First-principles data

Task: estimate the DFT-HSE06 result for Se substituting for Te (site 2 of 7) in MgCd3Hg3Te7 (Cm) (1 in 21).
Answer: computed maximum gap around the Fermi energy 0.689 eV and computed energy separation between the highest filled and lowest empty states 0.689 eV

Q: What does DD-RSH-CAM give for As substituting for Sb in InAl4PSb4 (I-4) (1 in 12)?
A: The computed maximum gap around the Fermi energy is 1.783 eV and the computed energy separation between the highest filled and lowest empty states is 1.783 eV.